formula; symmetry; case; method; remark; result
Li2YBiTe4; P2/m, monoclinic; point defect Va_Y×, supercell size: 32 atoms; r²SCAN; doubtful: the moment doesn't fit the electron count, so bands are partly filled on this k-mesh; "net spin moment of the cell 2.704 μB; largest spin moment on one atom 0.318 μB"
wurtzite-stannite Cu2MnSiS4; -; point defect Sb_S (site 2 of 3), on 1 of 16 sublattice sites; r2SCAN+rVV10; -; "net spin moment of the cell 19 μB; largest spin moment on one atom 4.316 μB"
CaBiO3; R3, rhombohedral; point defect Te_Bi (site 1 of 2), on 1 of 6 sublattice sites; AM05; doubtful; "net spin moment of the cell 0.000 μB; largest spin moment on one atom 0.000 μB"
Mg2Cd3S4Te; I-4m2, tetragonal; point defect Au_Cd (next to 4 S), on 1 of 15 sublattice sites; r²SCAN; -; "net spin moment of the cell 1 μB; largest spin moment on one atom 0.170 μB"
Zr2N2O; I4/mmm; neutral N interstitial, 25-atom cell; DFT-LDA; -; "net spin moment of the cell 1 μB; largest spin moment on one atom 0.597 μB"
MgMoF5; C2/c, monoclinic; point defect Sc_Mg, on 1 of 4 sublattice sites; B3LYP; not the ground state; "net spin moment of the cell 11 μB; largest spin moment on one atom 1.851 μB"
W3MoS2Se6; P-6m2, hexagonal; point defect Mo_i×, supercell size: 36 atoms; TPSSh; doubtful; "net spin moment of the cell 0.500 μB; largest spin moment on one atom 0.107 μB"
Sr2FeAuO6; R-3, rhombohedral; point defect Ca_Sr, on 1 of 6 sublattice sites; r2SCAN+rVV10; not the ground state; "net spin moment of the cell 15 μB; largest spin moment on one atom 3.816 μB"
manganese aluminum; Pm-3m, cubic; point defect Sn_Mn, on 1 of 16 sublattice sites; HSE; doubtful; net spin moment of the cell 54.56 μB
Y3RuO6; R-3, rhombohedral; point defect Va_Ru× (site 2 of 2), supercell size: 40 atoms; GGA-PBEsol; doubtful: the moment doesn't fit the electron count, so bands are partly filled on this k-mesh; "net spin moment of the cell 3.269 μB; largest spin moment on one atom 0.707 μB"
Ti3FePd12; P-6m2, hexagonal; point defect Va_Pd× (next to 2 Fe, 8 Pd and 2 Ti), supercell size: 48 atoms; MS0; -; "net spin moment of the cell 13.9 μB; largest spin moment on one atom 3.580 μB"
β-InSe; P63/mmc; Zr substituting for In, 1 in 16; r2SCAN+rVV10; doubtful: the moment doesn't fit the electron count, so bands are partly filled on this k-mesh; "net spin moment of the cell 0.778 μB; largest spin moment on one atom 0.330 μB"
RbKFe2Se4; C2; Sb substituting for Se (5-fold site), 1 in 16; r²SCAN; -; "net spin moment of the cell 1 μB; largest spin moment on one atom 3.426 μB"
Ni3In; P63/mmc; As substituting for In, 1 in 6; GGA-PBEsol; doubtful; net spin moment of the cell 0.489 μB
Ir2CoNi; I4/mmm, tetragonal; point defect Zn_Ni, on 1 of 8 sublattice sites; r²SCAN; doubtful; net spin moment of the cell 32.16 μB
K3BiAs6Se12; P-3, trigonal; point defect H_i×, supercell size: 44 atoms; AM05; -; "net spin moment of the cell 1 μB; largest spin moment on one atom 0.167 μB"
Mo4S4Se3Te; Cm, monoclinic; point defect Va_Se× (site 1 of 3), supercell size: 24 atoms; rVV10; doubtful; "net spin moment of the cell 0.124 μB; largest spin moment on one atom 0.042 μB"
Ba2CoGe2O7; P-421m; neutral Co-on-Ge antisite, 24-atom cell; r²SCAN; -; "net spin moment of the cell 11 μB; largest spin moment on one atom 2.812 μB"
HfCl2Br2; P2/c; Te substituting for Br, 1 in 12; r2SCAN+D3(BJ); -; "net spin moment of the cell 1 μB; largest spin moment on one atom 0.515 μB"
MnCu2TeO6; R3, rhombohedral; point defect Mn_Te×, supercell size: 40 atoms; DFT-LDA; doubtful; "net spin moment of the cell 7.005 μB; largest spin moment on one atom 2.519 μB"
Mg3Cd3Se4Te2; P3m1; neutral Mg-on-Se antisite (site 2 of 4), 48-atom cell; DFT-LDA; doubtful; "net spin moment of the cell 0.202 μB; largest spin moment on one atom 0.007 μB"
Mg11MnB4N12; Cm; close pair; GGA-PBEsol; -; "net spin moment of the cell 8 μB; largest spin moment on one atom 3.490 μB"
strontium hafnium oxide; R-3c, rhombohedral; point defect Nb_Hf, on 1 of 6 sublattice sites; MS-PBEl; -; "net spin moment of the cell 1 μB; largest spin moment on one atom 0.676 μB"
KTcCl3; Cc; Se substituting for Cl (site 1 of 6), 1 in 24; r²SCAN; -; "net spin moment of the cell 1 μB; largest spin moment on one atom 0.428 μB"
AgInSe2; R-3m; Mn substituting for Ag, 25% Mn; BLYP; doubtful: the moment doesn't fit the electron count, so bands are partly filled on this k-mesh; "net spin moment of the cell 4.755 μB; largest spin moment on one atom 4.428 μB"
Ga3Al5PAs7; Pm, monoclinic; point defect Va_As× (site 7 of 7), supercell size: 32 atoms; GGA-PBEsol; doubtful: the moment doesn't fit the electron count, so bands are partly filled on this k-mesh; "net spin moment of the cell 0.532 μB; largest spin moment on one atom 0.053 μB"
Sc3GaAl2N6; P-3m1, trigonal; point defect Va_Sc× (site 2 of 2), supercell size: 48 atoms; GGA-PBEsol; doubtful: the moment doesn't fit the electron count, so bands are partly filled on this k-mesh; "net spin moment of the cell 1.401 μB; largest spin moment on one atom 0.117 μB"
In2Ga4P5As; P3m1; Cd substituting for Ga (site 2 of 4), 1 in 16; HSE; doubtful; "net spin moment of the cell 0.000 μB; largest spin moment on one atom 0.000 μB"
Ga4PAs3; P3m1; neutral As vacancy (site 2 of 6), 48-atom cell; GGA-PBEsol; doubtful; "net spin moment of the cell 0.249 μB; largest spin moment on one atom 0.023 μB"
hexalithium uranate; R-3m, rhombohedral; point defect N_O, on 1 of 24 sublattice sites; r²SCAN; -; "net spin moment of the cell 1 μB; largest spin moment on one atom 0.474 μB"
21R-carborundum; -; point defect Mn_Si (site 1 of 7), with 14.3% manganese; DFT-LDA; doubtful: the moment doesn't fit the electron count, so bands are partly filled on this k-mesh; "net spin moment of the cell 1.77 μB; largest spin moment on one atom 1.964 μB"
Rh7Pt; Fm-3m, cubic; point defect Co_Pt, on 1 of 4 sublattice sites; r²SCAN; doubtful; net spin moment of the cell 2.728 μB